Simulation summary

According to DFT (PBEsol), Co3Zn [R-3m] has an average volume per atom of 11.0 Å^3/atom.

At the DFT (PBEsol) level, NaHoO2 [R-3m] shows a Hill shear modulus of 55.15 GPa, a polycrystalline Young's modulus (Hill) of 136.6 GPa, an elastic stiffness constant C11 of 223.4 GPa, an elastic stiffness constant C12 of 60.18 GPa, an elastic stiffness constant C13 of 33.79 GPa and an elastic stiffness constant C33 of 122.8 GPa.

According to DFT (PBEsol), V2MnPd9 [P4/mmm] has an E_form of -0.25 eV per atom.

At the HSE03 level, BePbN2 [I-42d] shows a calculated direct band gap of 1.012 eV.

According to DFT (PBEsol), ScPt5Sb [P4/mmm] (+1.2% uniaxial strain along [100]) has a N(E) within ~0.2 eV of E_F of 0.159 states/eV per atom, an energy relative to the unstrained structure of 1.222 meV/atom and a uniaxial stress (tension positive) of 1.999 GPa.

According to DFT (r2SCAN), Co3FePdNi3 [P4mm] (remark: doubtful: it includes the strain energy of another functional's geometry) has an E_form of 0.01 eV per atom.

At the PBEsol+SOC level, Fe2Sb3 [R-3c] shows a N(E) within ~0.2 eV of E_F of 0.747 states/eV per atom, a highest spin moment of any atom of 0.516 μ_B and a maximum absolute m_orb over all atomic sites of 0.026 μ_B.

At the DFT (r2SCAN) level, Mo7Co6 [R-3m] (+1.5% uniaxial strain along [1-100]) shows an average volume per atom of 13.0 Å^3/atom.

At the SCAN+rVV10 level, SiN2 [Pa-3] (+2.4% biaxial strain in the (001) plane) (remark: doubtful) shows a directionally averaged hole effective mass (harmonic mean) of 0.706 m_e.

According to LDA (VWN), RbHgBr3 [Pm-3m] has a N(E) within ~0.2 eV of E_F of 0.188 states/eV per atom.

At the DFT (PBEsol) level, Ca4BiTe2Br [Cmme] (remark: doubtful: the gap is so narrow that the bands may be inverted) shows an average electron effective mass of 0.22 m_e.

According to DFT (r2SCAN), CaSb4 [P21/c] has an E_form of -0.39 eV per atom.